In2Zn2CaSr (space group P-3m1) | r2SCAN | Im ε_inter at ħω = 0.5 eV: 9.1 | Im ε_inter at ħω = 0.75 eV: 25 | Im ε_inter at ħω = 1 eV: 23 | Im ε_inter at ħω = 1.25 eV: 33 | Im ε_inter at ħω = 1.5 eV: 32 | Im ε_inter at ħω = 2 eV: 20
A15 trimolybdenum silicide (space group Pm-3n) | r2SCAN | Im ε_inter at ħω = 0.5 eV: 84 | Im ε_inter at ħω = 0.75 eV: 41 | Im ε_inter at ħω = 1 eV: 32 | Im ε_inter at ħω = 1.25 eV: 32 | Im ε_inter at ħω = 1.5 eV: 28 | Im ε_inter at ħω = 2 eV: 33
Er3Os (space group Pnma) | r2SCAN | Im ε_inter at ħω = 3 eV: 16 | Im ε_inter at ħω = 5 eV: 6.7
AgMg2Ge (space group P4/mmm) | r2SCAN | Im ε_inter at ħω = 0.5 eV: 91 | Im ε_inter at ħω = 0.75 eV: 46 | Im ε_inter at ħω = 1 eV: 33 | Im ε_inter at ħω = 1.25 eV: 44 | Im ε_inter at ħω = 1.5 eV: 25 | Im ε_inter at ħω = 2 eV: 9.0
Pd7ScSr2P3 (space group I-4m2) | r2SCAN | Im ε_inter at ħω = 3 eV: 9.5 | Im ε_inter at ħω = 5 eV: 5.4
Pt3Pd2Nb (space group P21/m) | r2SCAN | Im ε_inter at ħω = 3 eV: 26 | Im ε_inter at ħω = 5 eV: 6.8
Sr3Zn2Sn3 (space group Cmcm) | r2SCAN | Im ε_inter at ħω = 0.5 eV: 7.3 | Im ε_inter at ħω = 0.75 eV: 13 | Im ε_inter at ħω = 1 eV: 19 | Im ε_inter at ħω = 1.25 eV: 18 | Im ε_inter at ħω = 1.5 eV: 22 | Im ε_inter at ħω = 2 eV: 24
YSc2PdO (space group P4/mmm) | r2SCAN | Im ε_inter at ħω = 3 eV: 8.4 | Im ε_inter at ħω = 5 eV: 7.3